* chalcopyrite CdSnAs$_2$(110) surface, 4.3 Å film: GGA-PBE conduction band minimum below the vacuum level 4.25 eV [experimental value: CdSnAs2 (I-42d): electron affinity 4.9 eV]
* Ga6Se5S, sheet: PBE0@PBE (remark: doubtful) conduction band minimum below the vacuum level 3.05 eV
* GaAl$_2$N$_3$(11$\bar{2}$0) surface (P$\bar{3}$m1), 8.7 Å film: r²SCAN+rVV10 conduction band minimum below the vacuum level 4.02 eV
* ordered Ga$_{0.5}$Al$_{0.5}$Sb(11$\bar{2}$0) surface (P3m1), 11.0 Å film: PBE0@PBE conduction band minimum below the vacuum level 3.44 eV
* zinc blende BeTe(110) surface, 13.9 Å film: GGA-PBEsol conduction band minimum below the vacuum level 3.85 eV
* SnO, 2D sheet: LDA conduction band minimum below the vacuum level 2.75 eV
* AgInAsI(11$\bar{2}$0) surface (R3m), 4.3 Å film: LDA conduction band minimum below the vacuum level 3.76 eV
* CrGaS$_2$Br$_2$ (Pmm2), 2D sheet, 2 layers: GGA-PBE (remark: doubtful) conduction band minimum below the vacuum level 5.63 eV
* Sn2Ge2SSe3 (Pm), sheet, 2 layers: LDA (remark: doubtful) conduction band minimum below the vacuum level 4.39 eV
* Sc3InAlN5 (I4mm), (110) surface, 6.7 Å film: GGA-PBEsol conduction band minimum below the vacuum level 2.94 eV
* SiO$_2$, (001)-oriented slab, about 9 Å thick, with Se for the outermost O: MS2 conduction band minimum below the vacuum level 3.90 eV
* β-Si$_3$N$_4$(0001) surface, 7.3 Å film: GGA-PBE conduction band minimum below the vacuum level 3.81 eV [experimental value: Si3N4 (amorphous): electron affinity 2.1 eV]
* WSTe (P6$_3$mc), 2D sheet, 1 layer: LDA (remark: doubtful) conduction band minimum below the vacuum level 3.32 eV
* CdO, (001)-oriented slab, about 12 Å thick, with Mg for the outermost Cd: revPBE conduction band minimum below the vacuum level 4.20 eV
* ordered Hg$_{0.5}$Zn$_{0.5}$O(11$\bar{2}$0) surface (P3m1), 6.7 Å film: PBE+D3 conduction band minimum below the vacuum level 4.59 eV
* In$_2$AlP$_2$As(11$\bar{2}$0) surface (P3m1), 4.2 Å film: PBEsol+D3 conduction band minimum below the vacuum level 3.56 eV
* Ba2AgAuBi2 (P-6m2), (11-20) surface, 10.0 Å film: GGA-PBEsol conduction band minimum below the vacuum level 2.84 eV
* ordered Cd$_{0.5}$Zn$_{0.5}$Se(11$\bar{2}$0) surface (R3m), 8.1 Å film: revPBE conduction band minimum below the vacuum level 3.76 eV
* ordered InSe$_{0.5}$S$_{0.5}$ (Pm), 2D sheet, 1 layer: HSE conduction band minimum below the vacuum level 4.05 eV
* PbBi$_2$Te$_4$, 2D sheet: PW91 conduction band minimum below the vacuum level 4.45 eV
* rock salt MgS(001) surface (Fm$\bar{3}$m), 12.9 Å film: HSE06@PBE conduction band minimum below the vacuum level 2.33 eV
* Al$_5$InSb$_6$(10$\bar{1}$0) surface (P31m), 6.5 Å film: HSE conduction band minimum below the vacuum level 4.37 eV
* CGeSi6 (P3m1), (11-20) surface, 3.7 Å film: GGA-PBEsol conduction band minimum below the vacuum level 4.31 eV
* GaAlS$_3$(010) surface (C2/m), 5.4 Å film: GGA-PBEsol (remark: doubtful: the cells may differ in a second way, such as a distortion that only some of them made, so their differences needn't come from the stated change) conduction band minimum below the vacuum level 4.18 eV
* Cd$_3$SSe$_2$(010) surface (Imm2), 12.7 Å film: HSE06@PBE conduction band minimum below the vacuum level 4.30 eV
* WMoTe4 (Pmmn), sheet, 2 layers: rev-vdW-DF2 conduction band minimum below the vacuum level 3.97 eV
* ordered Hf$_{0.5}$Zr$_{0.5}$S$_2$ (C2/m), 2D sheet, 2 layers: PBE+D3(BJ) conduction band minimum below the vacuum level 5.31 eV
* NaYF$_4$(11$\bar{2}$0) surface (R$\bar{3}$m), 7.9 Å film: SCAN conduction band minimum below the vacuum level 1.19 eV
* zinc blende AlP(110) surface, 7.7 Å film: HSE conduction band minimum below the vacuum level 4.20 eV
* MgCd2Cl6 (P-31m), sheet, 1 layer: PBE+D3(BJ) conduction band minimum below the vacuum level 3.83 eV
* WSSe, sheet: r²SCAN (remark: doubtful) conduction band minimum below the vacuum level 3.48 eV
* scacchite (MnCl2) (R-3m), sheet, 3 layers: GGA-PBEsol (remark: not the ground state) conduction band minimum below the vacuum level 4.40 eV